Simulation summary

[r²SCAN] MgHg2STe2 [P3m1], vanadium substituting for Mg, on 1 of 4 sublattice sites: unit-cell edge length a = 4.484 Å, unit-cell parameter c = 10.82 Å, mean distance between the dopant and the closest atom = 2.300 Å, relative variation of the volume per atom = -0.189 %
[PBEsol] zinc-blende SnGe, Al substituting for Sn (AlSn), x_Al = 25%: near-Fermi-level density of states (DOS, window half-width ≈ 0.4 eV) = 0.299 states/eV per atom
[EAM (force field)] Al-Cu compound AlCu [P-6m2], (11-20) surface plane, 7.0 Å thick layer: surface energy = 1.45 J/m2
[PBEsol] cobalt nickel silicide (CoNi3Si8) [Pm-3m], Al substituting for Si (AlSi), x_Al = 6.25%: near-Fermi-level density of states (DOS, window half-width ≈ 0.4 eV) = 0.187 states/eV per atom